## arsenopyrite-type AsFeSe, (010)-oriented surface, 11.6 Å slab
HISS results
electron affinity χ: 4.61 eV

## alumina (C2/c), (010)-oriented surface, 11.5 Å slab
HSE results
electron affinity χ: 2.91 eV
experiment: Al2O3 (amorphous): electron affinity 3 eV

## Cd3HgS3Se (Cm), (010)-oriented surface, 6.3 Å slab
DFT-LDA results
electron affinity χ: 4.15 eV

## LuNbO4 (C2/m), (001) surface, 13.5 Å film
r²SCAN results
electron affinity χ: 4.11 eV

## strontium tungstate (Cmc21), (010)-oriented surface, 14.5 Å slab
GGA-PBEsol results
electron affinity χ: 4.23 eV

## AgMgRbTe2 (I-4m2), (100)-oriented surface, 9.0 Å slab
GGA-PBEsol results
electron affinity χ: 2.82 eV

## CdI2-type SiS2 (P-3m1), sheet, 3 layers
r2SCAN+rVV10 results
electron affinity χ: 5.03 eV

## Cd2SeTe (Pmc21), (110)-oriented surface, 11.5 Å slab
GGA-PBEsol results
electron affinity χ: 4.28 eV

## SrScCuTe3 (P21/m), (010) surface, 4.2 Å film
DFT-LDA results
electron affinity χ: 3.69 eV

## Cd3Se4Sn (I-42m), (100)-oriented surface, 12.5 Å slab
r²SCAN results
electron affinity χ: 4.78 eV

## Mn2S6Ti (C2/m), 2D form, 1-layer
r2SCAN+rVV10 results
electron affinity χ: 5.61 eV

## Ca2Ni3O8 (C2/m), (110)-oriented surface, 10.0 Å slab
BEEF-vdW results
electron affinity χ: 5.20 eV

## SiBiTe3, sheet
HISS results
electron affinity χ: 3.71 eV

## Pd2S3Se (Pc), 2D form, 3-layer
r²SCAN results
electron affinity χ: 4.74 eV

## Ag2Li2P2Sr (R-3m), (10-11)-oriented surface, 7.4 Å slab
r²SCAN results
electron affinity χ: 2.96 eV

## BaMgS2 (Pnma), (001)-oriented surface, 13.8 Å slab
r2SCAN+rVV10 results
remark: doubtful: the cell's symmetry or starting geometry may have kept it from a lower structure
electron affinity χ: 3.27 eV

## CsTiO6I (P312), (11-20) surface, 10.4 Å film
vdW-DF2 results
electron affinity χ: 5.63 eV

## AlCu2FeO4 (P-3m1), (10-10)-oriented surface, 4.9 Å slab
HSE results
remark: doubtful: this k-mesh is coarse for a metal
electron affinity χ: 3.95 eV

## MgZn4S3Te2 (R3m), (11-20) surface, 8.0 Å film
DFT-LDA results
electron affinity χ: 3.67 eV

## Cu2MgSe2, slab model of the (11-20) surface, thickness: approx. 8 Å, indexing: ordered cell
HSE12 results
electron affinity χ: 3.51 eV

## In3As2Sb (Cmc21), (110) surface, 4.3 Å film
HISS results
electron affinity χ: 3.27 eV

## tritin tetroxide (P21/c), 2D form, 2-layer
rev-vdW-DF2 results
electron affinity χ: 3.06 eV

## Mg2S5Zn3 (I-4m2), (100)-oriented surface, 3.9 Å slab
GGA-PBEsol results
electron affinity χ: 3.35 eV

## AgLaSe3Sr (P21/m), (001)-oriented surface, 9.7 Å slab
GGA-PBEsol results
electron affinity χ: 3.61 eV

## TeAsCl (P63mc), sheet, 1 layer
HISS results
remark: doubtful
electron affinity χ: 5.26 eV

## Al2BaTe4 (P4/nbm), (101)-oriented surface, 10.5 Å slab
HSE results
remark: doubtful: the cells may differ in a second way, such as a distortion that only some of them made, so their differences needn't come from the stated change
electron affinity χ: 3.34 eV

## FrI2K (R-3m), (11-20)-oriented surface, 13.0 Å slab
HISS results
electron affinity χ: 1.60 eV

## As3Ga2In3Sb2 (Imm2), (100)-oriented surface, 4.3 Å slab
r²SCAN results
electron affinity χ: 4.04 eV

## Co3In2O8 (C2/m), (110)-oriented surface, 9.9 Å slab
HSE results
remark: doubtful
electron affinity χ: 4.64 eV

## STeW, 2D form
EV93 results
remark: doubtful
electron affinity χ: 4.00 eV

## Al3GaP2Sb2 (Cm), (010)-oriented surface, 8.2 Å slab
TM results
electron affinity χ: 4.18 eV

## pyroxene-type BiGaO3, (001)-oriented surface, 19.8 Å slab
vdW-DF results
electron affinity χ: 2.72 eV